Relaxed structures from a DFT study of a Ga dangling bond (backed by two As and one O) near the interface of Al2O3 on cation-terminated In0.5Ga0.5As(001)

They can include metastable forms and reference structures, such as a clean host or a free molecule. Learned potentials proposed many of the starting structures, and made any amorphous part.

A reaction's end (Al58As48Ga28H4In28O98), relaxed in r2SCAN:
264
Lattice="11.849 0 0 0 11.7451 0 0.4268 0.5867 31.418" pbc="T T T"
In 6.538 5.636 0.021
In 0.472 0.12 0.061
Ga 9.107 3.142 0.102
O 7.889 10.602 0.13
Ga 2.673 3.317 0.242
In 11.44 6.614 0.275
In 6.145 0.071 0.455
Ga 2.923 9.18 0.861
Ga 8.987 9.285 0.852
As 4.397 4.749 1.517
As 7.663 1.819 1.661
As 10.272 4.719 1.663
As 7.549 7.475 1.749
As 1.695 1.674 1.828
As 1.562 7.476 1.831
As 10.564 10.787 1.888
As 4.44 10.639 2.009
In 0.067 3.228 3.124
In 5.941 3.279 3.08
Ga 9.038 0.374 3.228
Ga 3.122 6.092 3.191
Ga 8.901 6.083 3.247
In 6.018 8.972 3.287
In 0.1 9.123 3.321
Ga 3.024 0.358 3.398
As 1.709 4.644 4.636
As 7.656 10.549 4.628
As 4.481 1.808 4.721
As 10.329 1.848 4.717
As 7.54 4.638 4.696
As 4.354 7.6 4.734
As 10.316 7.58 4.679
As 1.706 10.556 4.796
In 6.057 0.254 6.136
In 0.117 6.135 6.121
Ga 8.979 9.083 6.135
In 11.908 0.32 6.167
Ga 3.059 3.227 6.161
Ga 8.942 3.236 6.187
In 5.996 6.146 6.175
Ga 3.048 9.089 6.232
As 7.612 1.736 7.647
As 1.691 1.765 7.631
As 4.404 4.682 7.647
As 10.345 4.693 7.619
As 1.672 7.607 7.648
As 7.604 7.638 7.62
As 4.442 10.565 7.641
As 10.327 10.554 7.616
Ga 3.055 0.287 9.087
Ga 8.98 0.267 9.102
In 6.011 3.215 9.108
In 11.929 3.218 9.108
Ga 3.046 6.146 9.099
Ga 8.986 6.169 9.071
In 6.011 9.087 9.122
In 11.911 9.086 9.097
As 7.626 4.71 10.548
As 1.667 10.566 10.542
As 10.348 1.728 10.579
As 4.411 1.75 10.57
As 1.667 4.714 10.568
As 4.422 7.582 10.574
As 10.342 7.596 10.578
As 7.621 10.548 10.579
In 6.052 0.315 12.032
Ga 3.036 3.242 11.997
Ga 8.993 3.244 12.007
Ga 8.964 9.048 12.029
Ga 3.008 9.055 11.966
In 11.942 0.264 12.072
In 6.051 6.153 12.076
In 11.942 6.156 12.092
As 4.399 10.515 13.357
As 1.66 1.833 13.482
As 7.633 1.829 13.489
As 4.419 4.666 13.49
As 10.319 10.491 13.492
As 10.361 4.652 13.55
As 7.656 7.598 13.58
As 1.671 7.664 13.552
Ga 3.078 0.285 14.742
Ga 8.993 0.298 14.874
Ga 3.06 6.138 14.931
In 5.989 9.148 14.899
In 5.977 3.209 15.017
In 11.933 3.225 15.107
Ga 9.025 6.081 15.069
In 11.809 9.006 15.071
As 1.617 10.717 16.204
As 4.5 1.482 16.33
As 7.465 10.781 16.299
As 4.504 7.572 16.386
As 10.378 1.571 16.482
As 7.66 4.551 16.535
As 1.774 4.724 16.481
As 10.387 7.452 16.687
Ga 2.909 9.073 17.408
Ga 8.764 9.134 17.494
Ga 3.075 2.925 17.621
In 6.434 6.457 17.795
In 0.441 0.493 18.02
Ga 8.891 2.802 17.987
O 1.534 8.024 18.15
In 6.087 0.406 18.277
In 0.517 6.204 18.306
O 7.377 8.191 18.381
O 1.625 2.144 18.578
O 7.857 1.498 18.922
O 4.344 3.353 18.935
H 9.689 3.654 19.007
O 2.823 10.046 19.086
O 8.761 10.185 19.119
O 3.364 6.039 19.511
O 4.343 0.723 19.596
Al 1.369 9.002 19.59
H 9.012 5.59 19.75
O 5.739 10.274 19.669
O 0.737 4.645 19.765
Al 4.582 4.861 19.779
O 6.067 5.858 19.786
Al 7.234 9.321 19.754
O 11.518 9.359 19.832
H 9.084 6.313 19.908
O 11.679 11.786 19.952
Al 1.169 2.976 20.066
Al 10.21 10.664 20.123
Al 4.054 10.809 20.142
O 11.839 6.992 20.479
Al 4.396 2.268 20.569
Al 8.037 1.492 20.742
O 11.489 2.521 20.82
O 6.299 2.224 20.891
O 2.299 8.348 20.949
Al 3.12 6.835 20.998
O 9.601 0.511 21.113
O 2.62 2.951 21.082
O 7.223 8.231 21.19
Al 0.489 5.535 21.252
Al 11.039 8.367 21.34
O 4.776 4.045 21.366
Al 6.224 6.734 21.355
O 9.618 9.565 21.412
O 8.594 3.118 21.491
Al 11.451 0.865 21.631
O 3.224 10.641 21.801
Al 10.322 3.305 21.942
Al 6.733 3.709 21.902
O 7.37 11.942 21.914
O 2.153 5.68 21.998
O 4.577 6.947 21.984
O 4.331 1.225 22.168
O 10.988 4.929 22.232
O 1.277 0.939 22.385
Al 3.098 4.094 22.433
O 6.954 5.457 22.352
O 9.928 7.413 22.469
Al 8.523 8.573 22.492
O 0.37 9.076 22.523
Al 2.188 9.27 22.472
Al 6.012 1.107 22.604
Al 9.006 11.508 22.803
Al 2.903 12.128 22.815
O 10.889 11.46 23.031
O 11.037 2.334 23.248
O 6.548 2.714 23.353
Al 10.308 6.048 23.488
O 1.633 3.759 23.605
O 2.91 8.115 23.635
O 4.189 4.762 23.694
O 8.574 9.981 23.668
Al 1.069 2.073 23.791
Al 3.834 6.571 23.8
O 7.632 7.701 23.826
Al 11.835 10.244 23.82
O 8.858 1.183 23.946
Al 7.3 6.001 24.04
O 1.821 10.348 24.073
O 8.978 5.187 24.234
O 6.192 0.475 24.371
O 2.825 1.302 24.356
O 11.783 6.373 24.438
Al 7.353 1.793 24.6
Al 1.212 5.118 24.727
O 5.309 6.819 24.731
Al 10.338 1.684 24.894
Al 8.199 8.95 25.094
Al 2.429 8.994 25.1
O 12.117 1.455 25.231
Al 5.066 4.66 25.24
O 6.827 4.795 25.245
O 11.045 9.564 25.235
O 2.66 5.95 25.251
O 6.376 9.552 25.388
O 9.498 7.57 25.551
Al 8.563 4.149 25.707
Al 11.43 7.778 25.704
O 10.262 3.363 25.779
Al 6.099 11.234 25.846
Al 3.719 1.47 25.881
Al 5.42 8.166 25.893
O 4.655 3.033 25.963
O 7.852 2.529 26.07
O 1.27 8.322 26.214
O 3.753 8.763 26.22
O 9.771 0.502 26.267
O 1.061 4.309 26.308
O 4.593 11.807 26.536
O 8.613 9.705 26.693
Al 10.307 10.511 26.698
Al 0.764 1.052 26.84
O 4.56 5.365 26.905
Al 2.646 5.111 27.02
O 2.419 1.496 27.122
Al 11.443 3.67 27.088
O 11.164 6.571 27.051
Al 9.4 6.655 27.054
O 6.593 7.477 27.081
O 12.119 11.179 27.063
O 6.968 12.055 27.2
O 8.75 5.043 27.254
Al 8.482 1.276 27.362
Al 2.622 8.1 27.6
Al 4.885 3.666 27.734
O 11.572 2.073 27.867
O 1.941 6.456 27.983
Al 7.647 8.84 28.032
Al 5.622 6.335 28.128
O 3.131 3.815 28.208
O 10.838 9.454 28.211
Al 12.13 6.21 28.45
O 4.186 7.563 28.411
O 6.071 9.715 28.44
Al 5.436 12.104 28.352
O 4.938 2.093 28.465
O 8.834 2.663 28.538
O 6.295 4.615 28.474
O 8.881 7.466 28.465
Al 12.227 10.42 28.622
Al 8.04 4.218 28.721
O 11.769 4.498 28.686
O 1.975 9.528 28.691
Al 3.104 1.958 28.757
O 9.252 12.046 28.813
O 3.731 11.904 29.144
Al 10.566 1.421 29.223
Al 5.21 8.569 29.434
Al 10.006 8.477 29.461
O 8.449 9.502 29.521
O 6.205 7.118 29.746
O 11.45 7.187 29.68
O 11.76 11.778 29.719
Al 3.039 10.478 29.764
Al 8.09 11.16 29.788
O 6.535 12.03 29.83
O 1.739 2.136 29.915
Al 0.653 3.539 30.02
O 8.343 4.751 30.435
O 10.906 2.682 30.57
O 4.194 9.385 30.588
H 4.141 3.259 30.69
O 1.502 4.656 31.067
O 10.468 8.817 31.181
O 2.148 10.785 31.248

A reaction's end (Al58As48Ga28H4In28O98), relaxed in HSE06:
264
Lattice="11.849 0 0 0 11.7451 0 0.4268 0.5867 31.418" pbc="T T T"
In 6.508 5.636 0.018
In 0.495 0.101 0.068
Ga 9.083 3.133 0.07
O 7.873 10.586 0.123
Ga 2.668 3.304 0.229
In 11.422 6.601 0.266
In 6.143 0.048 0.461
Ga 2.919 9.157 0.833
Ga 8.969 9.264 0.834
As 4.403 4.721 1.51
As 7.657 1.802 1.647
As 10.265 4.696 1.643
As 7.536 7.453 1.742
As 1.696 1.662 1.821
As 1.551 7.459 1.812
As 10.562 10.761 1.866
As 4.439 10.606 1.999
In 0.056 3.206 3.11
In 5.943 3.254 3.072
Ga 9.038 0.354 3.208
Ga 3.117 6.069 3.171
Ga 8.899 6.06 3.231
In 6.011 8.946 3.283
In 0.094 9.103 3.304
Ga 3.024 0.33 3.385
As 1.705 4.616 4.612
As 7.654 10.523 4.606
As 4.486 1.779 4.703
As 10.332 1.818 4.702
As 7.537 4.613 4.681
As 4.354 7.567 4.721
As 10.319 7.555 4.659
As 1.697 10.529 4.779
In 6.058 0.225 6.115
Ga 3.056 3.196 6.141
In 0.118 6.106 6.093
Ga 8.976 9.056 6.117
In 11.906 0.288 6.154
Ga 8.941 3.208 6.17
In 5.995 6.114 6.162
Ga 3.042 9.056 6.214
As 1.689 1.731 7.611
As 7.607 1.705 7.625
As 4.407 4.645 7.626
As 10.36 4.663 7.589
As 1.662 7.571 7.627
As 7.602 7.607 7.6
As 4.446 10.531 7.611
As 10.328 10.522 7.6
Ga 9.002 6.138 9.041
Ga 3.057 0.245 9.062
Ga 8.976 0.238 9.085
In 6.007 3.174 9.089
In 11.928 3.184 9.084
Ga 3.042 6.106 9.076
In 11.902 9.045 9.079
In 6.007 9.055 9.096
As 4.417 1.698 10.549
As 1.667 4.666 10.549
As 7.645 4.664 10.499
As 4.421 7.546 10.539
As 1.667 10.519 10.51
As 10.356 1.696 10.556
As 10.343 7.559 10.569
As 7.607 10.519 10.552
Ga 3.001 9.004 11.945
In 6.048 0.27 12.029
Ga 3.036 3.183 11.976
Ga 8.996 3.209 11.989
In 6.084 6.124 11.997
Ga 8.949 9.024 12.009
In 11.949 11.964 12.033
In 11.953 6.112 12.072
As 4.384 10.468 13.342
As 4.496 4.602 13.4
As 1.656 1.766 13.475
As 7.64 1.785 13.473
As 10.339 4.647 13.531
As 1.66 7.628 13.54
As 7.615 7.578 13.539
As 10.328 10.464 13.452
Ga 3.172 6.113 14.797
Ga 3.04 11.93 14.767
In 5.967 9.116 14.896
Ga 8.994 11.987 14.86
In 11.826 3.109 15.041
In 5.987 3.156 15.005
Ga 9.036 6.141 15.053
In 11.731 8.936 15.061
As 2.004 4.414 16.184
As 1.572 10.603 16.226
As 4.592 1.327 16.3
As 7.473 10.725 16.29
As 4.466 7.53 16.386
As 10.374 1.496 16.515
As 7.671 4.527 16.492
As 10.412 7.381 16.702
Ga 8.794 9.066 17.447
Ga 2.889 9.039 17.527
Ga 3.182 2.704 17.618
In 6.456 6.44 17.741
In 0.484 0.417 18.041
Ga 8.887 2.796 17.977
In 1.598 5.793 18.215
O 1.519 7.848 18.212
In 6.16 12.077 18.288
O 7.384 8.158 18.371
O 1.649 2.116 18.587
O 7.863 1.491 18.932
O 4.339 3.357 18.935
H 9.679 3.646 19.006
O 3.1 10.013 19.012
O 8.776 10.148 19.093
O 3.339 6.009 19.529
O 4.415 0.746 19.605
H 9.19 6.363 19.576
Al 0.959 8.41 19.749
Al 7.279 9.299 19.732
O 5.863 10.339 19.708
O 0.809 4.657 19.792
Al 4.618 4.837 19.79
H 9.092 5.677 19.849
O 6.041 5.885 19.755
O 11.323 9.28 19.855
O 11.675 11.729 19.955
Al 1.208 2.953 20.081
Al 10.161 10.677 20.119
Al 4.135 10.813 20.125
Al 4.441 2.266 20.587
Al 8.052 1.507 20.747
O 11.932 7.112 20.686
O 11.52 2.522 20.818
O 6.33 2.263 20.907
O 2.322 8.362 20.897
Al 3.152 6.863 21.046
O 9.616 0.541 21.098
O 2.651 2.942 21.094
O 7.229 8.228 21.188
Al 0.507 5.555 21.269
Al 6.25 6.727 21.331
O 4.782 4.061 21.373
O 8.62 3.135 21.497
Al 10.929 8.45 21.47
O 9.534 9.682 21.504
Al 11.467 0.845 21.604
O 3.266 10.663 21.789
Al 10.347 3.307 21.936
Al 6.798 3.709 21.925
O 7.394 11.971 21.924
O 2.185 5.683 21.995
O 4.615 6.947 21.968
O 4.364 1.244 22.184
O 10.971 4.961 22.196
O 6.979 5.466 22.344
O 1.288 0.946 22.376
Al 3.117 4.094 22.438
Al 2.199 9.314 22.412
O 9.859 7.457 22.505
Al 8.441 8.617 22.538
O 0.37 9.15 22.51
Al 6.039 1.119 22.621
Al 9.027 11.486 22.785
Al 2.924 12.144 22.801
O 10.907 11.487 23.028
O 11.057 2.376 23.26
O 6.585 2.721 23.367
Al 10.29 6.066 23.481
O 1.635 3.776 23.592
O 2.903 8.118 23.574
O 4.193 4.773 23.699
O 8.539 10.005 23.718
Al 1.07 2.085 23.777
Al 3.822 6.575 23.819
Al 11.872 10.299 23.834
O 8.895 1.175 23.936
O 7.594 7.722 23.861
Al 7.289 6.017 24.046
O 1.851 10.365 24.052
O 8.971 5.211 24.238
O 2.831 1.318 24.345
O 6.218 0.484 24.38
O 11.772 6.386 24.414
Al 7.398 1.78 24.592
Al 1.203 5.132 24.714
O 5.299 6.833 24.732
Al 10.346 1.704 24.897
Al 2.433 8.986 25.05
Al 8.189 8.967 25.127
O 12.124 1.464 25.221
Al 5.07 4.663 25.24
O 6.825 4.808 25.242
O 2.646 5.973 25.23
O 11.059 9.593 25.224
O 6.376 9.574 25.42
O 9.502 7.598 25.549
Al 8.565 4.165 25.71
Al 11.426 7.803 25.692
O 10.27 3.387 25.782
Al 3.72 1.486 25.876
Al 5.423 8.18 25.895
Al 6.113 11.259 25.863
O 7.874 2.54 26.047
O 4.648 3.048 25.964
O 1.275 8.334 26.174
O 3.749 8.773 26.177
O 9.779 0.527 26.281
O 1.06 4.331 26.294
O 4.61 11.842 26.54
O 8.625 9.725 26.705
Al 10.314 10.533 26.693
Al 0.768 1.071 26.83
O 4.546 5.379 26.888
Al 2.641 5.127 27.006
O 11.167 6.593 27.037
Al 9.403 6.678 27.049
O 2.421 1.507 27.114
Al 11.45 3.686 27.086
O 6.605 7.487 27.072
O 12.122 11.2 27.053
O 8.739 5.075 27.247
O 6.978 12.083 27.215
Al 8.49 1.315 27.375
Al 2.628 8.121 27.56
Al 4.867 3.689 27.729
O 11.579 2.088 27.863
O 1.945 6.482 27.958
Al 7.663 8.857 28.038
Al 5.62 6.352 28.109
O 3.118 3.834 28.195
O 10.858 9.469 28.198
Al 12.138 6.228 28.432
O 4.196 7.589 28.364
O 6.098 9.714 28.45
Al 5.443 12.152 28.356
O 4.928 2.126 28.473
O 8.769 2.703 28.52
O 6.273 4.642 28.457
O 8.891 7.485 28.463
Al 0.401 10.425 28.598
Al 8.011 4.252 28.711
O 11.781 4.516 28.674
O 1.997 9.548 28.653
Al 3.1 1.975 28.751
O 9.264 12.094 28.836
O 3.742 11.923 29.135
Al 10.63 1.392 29.231
Al 10.024 8.493 29.448
Al 5.214 8.572 29.412
O 8.482 9.533 29.503
O 6.182 7.113 29.741
O 11.474 7.205 29.668
Al 3.056 10.489 29.739
O 11.797 11.77 29.712
Al 8.091 11.183 29.778
O 6.536 12.051 29.833
O 1.731 2.138 29.902
Al 0.651 3.543 30.011
O 8.312 4.764 30.432
O 10.899 2.687 30.543
O 4.191 9.38 30.56
H 4.134 3.243 30.67
O 1.501 4.646 31.063
O 10.455 8.792 31.177
O 2.163 10.779 31.222

A reaction's end (Al58As48Ga28H4In28O98), relaxed in HSE06:
264
Lattice="11.849 0 0 0 11.7451 0 0.4268 0.5867 31.418" pbc="T T T"
In 6.51 5.644 0.026
In 0.5 0.107 0.076
Ga 9.083 3.135 0.074
O 7.871 10.589 0.125
Ga 2.667 3.31 0.237
In 11.415 6.615 0.273
In 6.144 0.056 0.462
Ga 2.928 9.167 0.846
Ga 8.968 9.274 0.843
As 4.4 4.734 1.524
As 7.655 1.81 1.657
As 10.264 4.706 1.652
As 1.694 1.674 1.835
As 1.549 7.473 1.822
As 7.536 7.465 1.757
As 10.561 10.772 1.877
As 4.442 10.623 2.013
In 0.057 3.225 3.121
In 5.943 3.268 3.083
Ga 9.037 0.368 3.22
Ga 3.113 6.086 3.184
Ga 8.901 6.073 3.244
In 6.015 8.963 3.296
In 0.096 9.118 3.317
Ga 3.026 0.348 3.399
As 1.699 4.639 4.633
As 7.651 10.544 4.627
As 4.484 1.8 4.722
As 10.33 1.839 4.714
As 7.535 4.631 4.697
As 4.351 7.589 4.734
As 10.318 7.573 4.677
As 1.697 10.549 4.795
In 6.056 0.248 6.136
In 0.113 6.129 6.12
Ga 8.977 9.077 6.134
In 11.906 0.314 6.166
Ga 3.055 3.222 6.158
Ga 8.941 3.228 6.187
In 5.993 6.137 6.173
Ga 3.044 9.082 6.23
As 7.606 1.73 7.648
As 1.683 1.759 7.63
As 4.404 4.676 7.646
As 10.347 4.688 7.618
As 1.664 7.601 7.648
As 7.596 7.631 7.618
As 10.329 10.549 7.615
As 4.443 10.559 7.639
Ga 3.053 0.282 9.086
Ga 8.978 0.262 9.103
In 6.008 3.21 9.106
In 11.927 3.214 9.106
Ga 3.044 6.141 9.1
Ga 8.983 6.163 9.07
In 6.009 9.082 9.118
In 11.909 9.083 9.096
As 7.618 4.705 10.549
As 1.66 10.562 10.543
As 4.412 1.745 10.568
As 10.35 1.725 10.578
As 1.66 4.708 10.569
As 4.424 7.58 10.574
As 10.343 7.594 10.576
As 7.612 10.543 10.578
In 6.047 0.31 12.03
Ga 3.033 3.235 11.998
Ga 8.989 3.239 12.007
Ga 8.961 9.044 12.029
Ga 3.007 9.052 11.969
In 11.941 0.263 12.071
In 6.048 6.15 12.075
In 11.94 6.156 12.088
As 4.399 10.516 13.361
As 1.655 1.826 13.486
As 7.624 1.822 13.489
As 4.42 4.662 13.489
As 10.361 4.654 13.544
As 10.321 10.491 13.49
As 7.649 7.595 13.58
As 1.665 7.659 13.552
Ga 3.077 0.282 14.757
Ga 8.989 0.293 14.877
Ga 3.058 6.133 14.933
In 5.987 9.148 14.896
In 5.974 3.207 15.011
In 11.931 3.231 15.096
Ga 9.025 6.079 15.068
In 11.811 9.013 15.064
As 1.607 10.716 16.219
As 4.507 1.486 16.339
As 7.459 10.772 16.305
As 4.505 7.573 16.381
As 10.373 1.587 16.473
As 7.648 4.554 16.531
As 1.767 4.718 16.484
As 10.397 7.452 16.677
Ga 2.905 9.066 17.416
Ga 8.762 9.118 17.495
Ga 3.073 2.923 17.636
In 6.423 6.455 17.8
In 0.422 0.514 18.01
Ga 8.872 2.801 17.989
O 1.535 8.017 18.161
In 6.089 0.4 18.279
In 0.518 6.202 18.305
O 7.373 8.18 18.382
O 1.618 2.145 18.587
O 7.845 1.494 18.927
O 4.338 3.35 18.949
H 9.67 3.657 19.011
O 2.838 10.03 19.092
O 8.769 10.165 19.118
O 3.364 6.03 19.525
O 4.359 0.718 19.602
Al 1.378 8.994 19.6
H 9.028 5.571 19.699
O 5.749 10.274 19.671
O 0.727 4.642 19.766
Al 4.578 4.854 19.797
O 6.06 5.853 19.784
H 9.093 6.299 19.841
Al 7.236 9.31 19.753
O 11.536 9.363 19.852
O 11.66 11.789 19.929
Al 1.171 2.978 20.076
Al 10.212 10.652 20.125
Al 4.063 10.806 20.146
O 11.838 6.988 20.476
Al 4.402 2.265 20.578
Al 8.037 1.491 20.749
O 11.493 2.516 20.83
O 6.302 2.227 20.899
Al 3.117 6.827 21.008
O 2.306 8.343 20.956
O 9.599 0.501 21.112
O 2.622 2.951 21.09
O 7.221 8.221 21.188
Al 0.483 5.533 21.252
Al 11.046 8.362 21.344
O 4.776 4.038 21.379
Al 6.222 6.724 21.354
O 9.62 9.547 21.404
O 8.599 3.111 21.495
Al 11.452 0.853 21.618
O 3.222 10.643 21.8
Al 10.325 3.298 21.95
Al 6.738 3.702 21.91
O 7.376 11.951 21.924
O 2.145 5.675 22
O 4.578 6.939 21.985
O 4.338 1.218 22.173
O 10.986 4.925 22.235
O 1.276 0.94 22.384
Al 3.094 4.096 22.439
O 6.957 5.452 22.351
O 9.932 7.407 22.469
Al 8.526 8.563 22.487
O 0.377 9.064 22.528
Al 2.193 9.271 22.472
Al 6.017 1.108 22.612
Al 9.015 11.505 22.8
Al 2.902 12.131 22.815
O 10.9 11.447 23.008
O 11.037 2.341 23.262
O 6.561 2.707 23.356
Al 10.308 6.047 23.492
O 1.635 3.758 23.61
O 2.916 8.115 23.629
O 4.184 4.769 23.697
O 8.581 9.973 23.655
Al 1.06 2.075 23.786
Al 3.836 6.574 23.802
O 7.634 7.7 23.826
Al 11.841 10.238 23.811
O 8.88 1.167 23.953
Al 7.304 6 24.038
O 1.823 10.342 24.066
O 8.978 5.193 24.242
O 6.207 0.475 24.379
O 2.825 1.298 24.358
O 11.78 6.372 24.441
Al 7.375 1.783 24.59
Al 1.212 5.121 24.725
O 5.307 6.827 24.733
Al 10.336 1.702 24.915
Al 2.429 8.987 25.09
Al 8.204 8.955 25.086
O 12.116 1.469 25.235
Al 5.062 4.675 25.242
O 6.822 4.802 25.241
O 2.656 5.954 25.247
O 11.054 9.573 25.233
O 6.383 9.564 25.395
O 9.503 7.581 25.547
Al 8.558 4.16 25.717
Al 11.429 7.784 25.701
O 10.263 3.379 25.798
Al 3.721 1.483 25.881
Al 5.424 8.177 25.891
Al 6.114 11.246 25.862
O 7.867 2.533 26.046
O 4.643 3.051 25.966
O 1.272 8.326 26.208
O 3.754 8.772 26.208
O 9.777 0.52 26.29
O 1.058 4.324 26.308
O 4.612 11.836 26.543
O 8.622 9.717 26.679
Al 10.314 10.524 26.691
Al 0.768 1.065 26.836
O 4.548 5.38 26.901
Al 2.64 5.123 27.014
O 2.421 1.502 27.12
Al 11.449 3.68 27.096
O 11.16 6.586 27.052
Al 9.397 6.673 27.051
O 6.591 7.491 27.082
O 12.123 11.194 27.059
O 6.98 12.071 27.217
O 8.728 5.073 27.253
Al 8.485 1.314 27.38
Al 2.628 8.109 27.588
Al 4.867 3.687 27.733
O 11.581 2.082 27.875
O 1.942 6.47 27.978
Al 7.655 8.861 28.022
Al 5.612 6.354 28.124
O 3.118 3.828 28.204
O 10.849 9.471 28.203
Al 12.133 6.222 28.445
O 4.188 7.58 28.4
O 6.086 9.721 28.44
Al 5.442 12.142 28.354
O 4.93 2.12 28.471
O 8.749 2.703 28.524
O 6.265 4.645 28.477
O 8.883 7.489 28.459
Al 0.399 10.419 28.604
Al 8.003 4.254 28.719
O 11.774 4.511 28.687
O 1.993 9.543 28.676
Al 3.102 1.972 28.754
O 9.264 12.098 28.846
O 3.739 11.921 29.139
Al 10.637 1.382 29.242
Al 10.011 8.495 29.448
Al 5.217 8.579 29.42
O 8.47 9.537 29.493
O 11.465 7.205 29.677
O 11.801 11.762 29.724
O 6.191 7.125 29.752
Al 3.055 10.49 29.752
Al 8.089 11.186 29.78
O 6.532 12.049 29.837
O 1.736 2.136 29.914
Al 0.652 3.541 30.018
O 8.313 4.769 30.441
O 10.899 2.682 30.554
O 4.2 9.391 30.574
H 4.141 3.251 30.686
O 1.498 4.644 31.073
O 10.444 8.799 31.179
O 2.17 10.788 31.239
